Relaxed structures from a DFT study of the reaction Al(CH3)3* → Al(CH3)2* + CH3* on Al-terminated Al3Ti(110) precovered with 3.6 CH3CH(CH3)O per nm²

They can include metastable forms and reference structures, such as a clean host or a free molecule. Learned potentials proposed many of the starting structures, and made any amorphous part.

A slab (Al66C15H35O5Ti18), relaxed in rev-vdW-DF2 with the first 48 atoms held:
139
Lattice="10.842 0 0 -2.7105 12.9145 0 0 0 27.5" pbc="T T F"
Al 1.355 2.152 6
Al 4.066 2.152 6
Al 6.776 2.152 6
Al 9.487 2.152 6
Al -1.355 6.457 6
Al 1.355 6.457 6
Al 4.066 6.457 6
Al 6.776 6.457 6
Al -1.355 10.762 6
Al 1.355 10.762 6
Al 4.066 10.762 6
Al 6.776 10.762 6
Al 0 0 7.355
Ti 2.711 0 7.355
Al 5.421 0 7.355
Ti 8.132 0 7.355
Ti 0 4.305 7.355
Al 2.71 4.305 7.355
Ti 5.421 4.305 7.355
Al 8.132 4.305 7.355
Al 0 8.61 7.355
Ti 2.711 8.61 7.355
Al 5.421 8.61 7.355
Ti 8.131 8.61 7.355
Al 1.355 2.152 8.71
Al 4.066 2.152 8.71
Al 6.776 2.152 8.71
Al 9.487 2.152 8.71
Al -1.355 6.457 8.71
Al 1.355 6.457 8.71
Al 4.066 6.457 8.71
Al 6.776 6.457 8.71
Al -1.355 10.762 8.71
Al 1.355 10.762 8.71
Al 4.066 10.762 8.71
Al 6.776 10.762 8.71
Ti 0 0 10.066
Al 2.711 0 10.066
Ti 5.421 0 10.066
Al 8.132 0 10.066
Al 0 4.305 10.066
Ti 2.71 4.305 10.066
Al 5.421 4.305 10.066
Ti 8.132 4.305 10.066
Ti 0 8.61 10.066
Al 2.711 8.61 10.066
Ti 5.421 8.61 10.066
Al 8.131 8.61 10.066
Al 1.36 2.139 11.416
Al 9.492 2.138 11.404
Al 4.079 2.16 11.436
Al 6.769 2.158 11.411
Al -1.337 6.452 11.402
Al 1.337 6.461 11.398
Al 6.786 6.46 11.381
Al -1.372 10.758 11.41
Al 1.344 10.767 11.411
Al 4.072 10.765 11.419
Al 6.784 10.758 11.413
Al 4.058 6.471 11.463
Ti 0.009 4.29 12.71
Ti 8.117 8.594 12.701
Ti 5.432 4.349 12.769
Ti 2.697 8.633 12.777
Ti 0.003 12.91 12.767
Ti 5.42 12.909 12.754
Al 8.131 12.892 12.817
Al 5.421 0.003 12.878
Al -0.022 8.633 12.902
Al 8.151 4.313 12.977
Al 2.719 4.363 13.048
Al 5.406 8.589 12.996
Al 6.871 2.077 14.038
Al 6.776 6.464 14.005
Al 9.391 6.543 14.039
Al 1.348 2.119 14.125
Al 3.993 2.104 14.093
Al 9.497 2.142 14.095
Al 1.401 6.535 14.051
Al -1.298 10.834 14.088
Al 1.368 10.787 14.07
Al 4.047 10.773 14.075
Al 6.707 10.833 14.083
Al 4.08 6.478 14.36
O 5.471 2.519 15.221
O -0.05 6.101 15.217
O 8.128 10.634 15.351
O -0.027 1.984 15.477
H 10.472 0.032 16.092
O 4.131 6.503 16.14
H 1.604 4.182 16.183
H -0.841 4.464 16.196
H 7.8 8.801 16.267
H 7.624 3.535 16.435
H 4.937 8.403 16.375
H 6.323 4.758 16.524
C -0.207 5.33 16.461
H -0.628 9.306 16.497
H 1.983 0.605 16.648
C -0.147 1.007 16.562
H 2.44 8.512 16.614
C 8.101 9.822 16.572
C 5.61 2.733 16.672
H 8.593 1.425 16.889
C 6.669 3.792 16.921
H 3.972 4.124 16.856
C 1.147 4.847 16.931
H 3.497 2.394 17.006
C 4.393 7.629 16.963
H 6.08 10.479 17.039
H 5.93 1.758 17.087
H 1.835 5.687 17.105
H 8.969 6.574 17.09
C 4.269 3.139 17.247
C -1.349 9.79 17.177
C 1.165 0.915 17.318
H -0.995 10.81 17.39
C 9.537 1.421 17.456
C -0.917 6.196 17.486
C 3.092 8.257 17.464
C 7.066 10.399 17.524
H 1.419 1.884 17.773
H 6.264 6.848 17.758
H -0.287 7.051 17.77
H 9.709 2.427 17.87
H 1.035 4.283 17.871
H 7.369 11.398 17.868
H 6.847 3.896 18.003
H 3.294 9.182 18.031
H 1.085 0.17 18.125
C 5.284 7.192 18.125
H 2.557 7.557 18.127
H -1.362 9.222 18.119
H 9.425 0.716 18.294
H 4.34 3.211 18.344
H -1.133 5.605 18.391
H 6.963 9.745 18.402
H 4.806 6.356 18.661
H 5.445 8.014 18.839
